Simulation summary

Q: What does PBEsol ΔSCF on r2SCAN+rVV10 geometries give for a surface Hf atom (bonded to 6 O, and to F of the adsorbate; 1.6 Å below the adsorbate-free surface's top heavy atom) beside reacted NF3 (split into F2N (on N) and F (on Hf)) on aminated m-HfO₂(001) (3.8 μ-NH₂ nm⁻², 3.8 μ-OH nm⁻²) (coverage 0.95 per nm²) (remark: its lab check passed, but had no case like this; the surface is metastable, as it has a lower form; other products may be lower; less sure for a transition metal in a compound)?
A: The ΔEB(Hf 4f7/2) relative to the substrate line is 0.21 eV.

Q: What does r2SCAN+rVV10//rev-vdW-DF2 give for SiH₃CH₃(ads) → CH₃(ads) + SiH₃(ads) on NiSi₂(111) (Si termination, Cl precoverage 9.5 nm⁻²) (1.15 nm² cell) (remark: the same calculation in rev-vdW-DF2 missed its lab check on clean surfaces' barriers; the surface itself rearranges; the barrier may be too high, as the path starts above the reactants' lowest state; the layer rearranges into a higher form than its reference, and a lower one may exist)?
A: The barrier height from the adsorbed reactant to the transition state is 3.36 eV.

Q: What does HSE06-D3(BJ)//r2SCAN+rVV10 give for the reaction O-H* + AlMe2(OiPr) → O-AlMe(OiPr)* + CH4 (first ligand exchange) on Si(100)-(2×1) with one Si–OH and one Si–H on every dimer (same-side OH ordering along the row) (1.18 nm² cell) (remark: not checked against measurements)?
A: The energy of adsorption of the unreacted species (exothermic taken as negative) is -1.74 eV, the final-state energy with the by-product desorbed, referenced to the isolated reactants is -2.16 eV, the ΔE_rxn (separated reactants → separated products, best site found) is -2.59 eV, the E(adsorbed products before desorption) − E(separated reactants) is -2.35 eV and the desorption energy E_des of the gaseous product is 0.20 eV.

Task: estimate the rev-vdW-DF2 result for CFO adsorbed on Ru(0001) already carrying 9.8 O adatoms per square nanometre (1.02 nm² cell) (remark: this method missed its lab check on clean surfaces; an adsorbed state may be short-lived).
Answer: adsorption energy difference from the bare surface (positive if weaker) 0.58 eV

Q: What does r2SCAN on HSE06 geometries give for the Mg_Zn-W_In associate in InGaZnO₄ (space group P2/m) (Ga and Zn ordered in rows, charge +2, spin 1/2, on the In site with 6 O at a mean 2.19 Å, about C1 symmetry, nucleus: W with 6 O at 1.92 to 2.04 Å, part of the defect and with the most spin) (remark: transition-metal guests' couplings missed their lab check; sensitive to the k-mesh; the orbital term is left out, and may be large; the isotropic part lacks core polarization; in a test radical the isotropic part was over 25% off the all-electron value)?
A: The axial hyperfine parameter b for ¹⁸³W (with A∥ = a + 2b) is -27.5 MHz.

Task: estimate the r2SCAN+rVV10 result for a single Co adatom on Cu(100) with 0.25 ML Ta substituted into the top layer (remark: this method missed its lab check on metal adatoms; the adatom is metastable, as it's lower once it enters or rearranges the surface; the adatom is partly embedded, or the surface buckles under it; the added element's arrangement is assumed).
Answer: atomic adsorption energy with respect to the isolated atom (negative means binding) -4.703 eV

Q: What does HSE06 ΔSCF on r2SCAN+rVV10 geometries give for an O atom (in C4FeO4; bonded to C; O-C 1.15 Å; one of 2 alike) of the adsorbed product of the step Fe(CO)5 → Fe(CO)4* + CO on (101) surface of α-cristobalite SiO₂ with a single-silanol density of 4.9 nm⁻² (coverage 0.61 per nm²) (remark: its lab check passed, but had no case like this; the product may have lower forms; less sure, as electrons probably drifted into a level that the hole pulls down)?
A: The BE(O 1s) relative to E_vac of the surface prior to adsorption (single-line experimental calibration) is 538.55 eV and the ΔEB(O 1s) relative to the substrate line is 0.60 eV.

Task: estimate the r2SCAN+rVV10 result for the reaction Te-O + H2O → Te-OH + H-O of one molecule with one Te-O bond in glassy TeO₂ (at one 2.02 Å bond picked as typical, with the attacked Te bonded to 4 O, and the leaving O to 2 Te at an angle of 119° to the bond, in the product) (remark: a learned potential made the glass; the attacked bond doesn't fully break).
Answer: q_Bader(attacked Te) 2.36 e, Bader charge q(O) of the leaving atom -1.28 e, Bader charge of the oxygen from the molecule -1.24 e and Bader effective charge of the H atom that undergoes transfer 0.66 e

Task: estimate the r2SCAN result for an O atom (bonded to 1 In and 3 Zn; 3.47 Å from the defect) at interstitial H (charge +1; as a hydroxyl; nearest metals Zn at 2.2 Å, Zn at 2.4 Å, Zn at 2.5 Å, Zn at 2.6 Å and Zn at 3.0 Å) in amorphous In-Zn oxide (In:Zn = 1:5) (remark: not checked against measurements; a learned potential made the glass; includes a lasting rearrangement of the glass; without the cell's charged background, about 0.2 eV higher per unit of positive charge; with the core hole its sign may differ).
Answer: initial-state oxygen 1s core-electron binding energy minus its mean value in the film without defects 0.40 eV and initial-state O 1s core-level binding energy shift relative to the same atom in the defect-free structure 0.27 eV

Task: estimate the r2SCAN+rVV10 result for AlN in the NaCl (B1) structure containing 12.5% zinc and 12.5% germanium on the metal sites (stress-free, one quasi-random Al36Zn6Ge6N48 cell) (remark: not checked against measurements).
Answer: a 4.087 Å

Q: What does HSE06 on r2SCAN geometries give for the non-dissociated screw dislocation in GaAs (space group F4̄3m) (Burgers vector 1/2⟨110⟩, line along ⟨110⟩, core structure: glide set, reconstructed with a double period, dipole array with cores 20 Å apart) (remark: not checked against measurements)?
A: The dislocation energy per unit length, including core and elastic contributions is 0.797 eV/Å.

Task: estimate the binary-encounter-Bethe (BEB) theory on Hartree-Fock orbitals with an ωB97M-V threshold result for gaseous C(OH) (name: hydroxocarbon) (remark: this method missed its lab check).
Answer: σ_max (total electron-impact ionization) 3.61 Å²

Q: What does r2SCAN+rVV10 give for a single W adatom on Mo(110) with 0.25 ML Ag substituted into the top layer (remark: the added element's arrangement is assumed)?
A: The shortest adatom–Mo bond length at the saddle point of the hop with the lowest activation energy is 2.30 Å, the zTS − z_top(clean) for the lowest-barrier hop is 1.18 Å, the Bader charge at the saddle point for the most favorable hop is 0.00 e and the adatom local spin magnetic moment, magnitude, by Hirshfeld analysis at the saddle of the minimum-barrier hop is 0.00 μB.

Q: What does r2SCAN+rVV10 give for a surface N atom (bonded to 5 Ti, and to Ti of the adsorbate; 0.1 Å above the adsorbate-free surface's top heavy atom) beside intact adsorbed TiBr4 on bare TiN(100) (coverage 0.86 per nm²)?
A: The minimum N–Ti bond length is 2.07 Å, the longest N–Ti bond length is 2.19 Å and the N–Ti bond length to the adsorbate is 1.97 Å.

Q: What does DD-r2SCAN give for the Hf_Ga-V_O associate in beta-Ga₂O₃ (on the Ga site with 6 O neighbours at a mean 2.00 Å and the O site with 4 Ga neighbours at a mean 2.01 Å, net spin 1 μB at charge +2 and 0 μB at charge +1, in a metastable form at charge +2 and +1) (remark: one charge is never the lowest (negative U); the pair isn't bound at some charges; such values missed their lab check)?
A: The photoluminescence linewidth at 0 K for recombination of a conduction-band electron with the defect in charge state +2 is 0.49 eV.

Task: estimate the r2SCAN+rVV10 result for 4H-SiC(0001̄) with one H per top C atom, after an uptake of 4.1 HF nm⁻² (0.98 nm² cell) (remark: a rebuilt layer, which a real surface needn't reach; from a provisional projection; on the hexagonally stacked one of this polytype's two terraces).
Answer: mean H-C ICOHP for added H bonded to 1 C -9.14 eV and mean ICOBI per H–C bond, added H with 1 C neighbors 0.90

Task: estimate the rev-vdW-DF2//r2SCAN+rVV10 result for GaEt3 adsorbed on Ge(100)-(2×1), with one Cl on each dimer atom (coverage 0.78 per nm², intact) (remark: not checked against measurements; at best metastable, as a reacted form is lower in r2SCAN+rVV10).
Answer: energy of adsorption, negative when adsorption is favorable -0.47 eV

Q: What does PBEsol ΔSCF on r2SCAN+rVV10 geometries give for a C atom (in C7H9Ru; bonded to H, 2 C and Ru; one of 4 alike) of the adsorbed product of the step Ru(EtCp)2 → Ru(EtCp)* + EtCp* on O-covered Ir(111) (0.25 ML, fcc sites, 2×2) (coverage 0.98 per nm²) (remark: not checked against measurements; the product may have lower forms)?
A: The core-level C 1s binding-energy shift (relative to C bonded to H, 2 C and Ru in gaseous Ru(EtCp)2, the lower in binding energy of 2 such, after adding the adsorbate-free surface's work function) is 0.26 eV.

Task: estimate the r2SCAN result for the Si_Hf-V_O associate in zircon-type HfSiO₄ (charge -2) (remark: such values missed their lab check).
Answer: initial-state O 1s BE shift vs. pristine bulk (one atom at 2.3 Å from the defect center, lower-valued of 2 distinct environments there) -1.26 eV, initial-state O 1s core-level shift (CLS, binding-energy scale) from pristine bulk for one atom in the shell 2.3 Å from the defect center, higher in value of the shell's 2 site classes -0.38 eV, initial-state shift in O 1s core-electron binding energy (ΔCEBE) from its perfect-crystal value, for a single atom 2.5 Å from the defect center -1.18 eV, initial-state shift in O 1s core-electron binding energy (ΔCEBE) from its perfect-crystal value, for a single atom 2.6 Å from the defect center -1.64 eV, initial-state shift in O 1s core-electron binding energy (ΔCEBE) from its perfect-crystal value, for a single atom 2.7 Å from the defect center -1.49 eV and initial-state shift in O 1s core-electron binding energy (ΔCEBE) from its perfect-crystal value, for a single atom 2.9 Å from the defect center -0.37 eV

Q: What does RPBE ΔSCF on r2SCAN+rVV10 geometries give for a surface Si atom (bonded to Si and 4 Ti, and to W of the adsorbate; level with the adsorbate-free surface's top heavy atom) beside intact adsorbed W(NtBu)2(NMe2)2 on bare C54-TiSi2(001) (coverage 0.64 per nm²) (remark: its lab check passed, but had no case like this; the thin slab distorts; the surface is metastable, as it has a lower form; partly dissociated, with a bond stretched by over 18%; a bond of the surface opens)?
A: The EB(Si 2p3/2) (EF = 0, calibrated to one experimental line) is 99.09 eV and the ΔEB(Si 2p3/2) relative to the substrate line is 0.01 eV.

Task: estimate the RPBE//rev-vdW-DF2 result for the gas-to-solid reaction forming one ZrSi₂(s) from ZrI₄(g) and 4/3 Si₃H₈(g), with 2 SiI₂(g) and 16/3 H₂(g) as by-products (remark: this method missed its lab check, putting depositions too far uphill).
Answer: reaction energy without zero-point or thermal corrections 2.84 eV, thermodynamic driving force as ΔG of reaction at 200 °C, each gas at 1 bar -0.07 eV, thermodynamic driving force as ΔG of reaction at 300 °C, each gas at 1 bar -0.62 eV and thermodynamic driving force as ΔG of reaction at 400 °C, each gas at 1 bar -1.16 eV

Q: What does ωB97X-D3(BJ) give for the transition state of the gas-phase protolysis Zr(N(CH3)2)4 + N2H4 → Zr(N(CH3)2)3(NH2NH) + HN(CH3)2 (singlet path)?
A: The breaking zirconium–nitrogen bond distance is 2.29 Å, the breaking-bond Zr-N MBO is 0.51, the breaking hydrogen–nitrogen bond distance is 1.22 Å, the breaking-bond H-N MBO is 0.54, the r(Zr–N) for the bond being formed is 2.36 Å and the MBO of the forming Zr–N bond is 0.67.

Task: estimate the r2SCAN result for a Zn atom (neighbours O at 1.90, 1.94 and 2.05 Å; H at 1.68 Å; nearest metal Zn at 2.74 Å; 1.68 Å from the defect) at an O vacancy holding two H (charge +2; as one H on metal and a hydroxyl; the missing O was bonded to 1 In, 1 Ga and 2 Zn; nearest metals Zn at 2.0 Å, Zn at 2.0 Å, In at 2.2 Å, Ga at 2.4 Å and Zn at 3.4 Å) in amorphous In-Ga-Zn oxide (In:Ga:Zn = 1:1:2) (remark: not checked against measurements; a learned potential made the glass; without the cell's charged background, about 0.2 eV higher per unit of positive charge; with the core hole its sign may differ).
Answer: initial-state zinc 1s core-electron binding energy minus its mean value in the film without defects 1.00 eV and initial-state Zn 1s core-level binding energy shift relative to the same atom in the defect-free structure 0.91 eV

Task: estimate the PW6B95-D3(BJ)//ωB97X-D3(BJ) result for the protolytic elimination of HCl from Al(CH₃)₂Cl + PH₃ to form Al(CH₃)₂(PH₂) in the gas phase.
Answer: H(products) − H(reactants) at 298 K 123.8 kJ mol⁻¹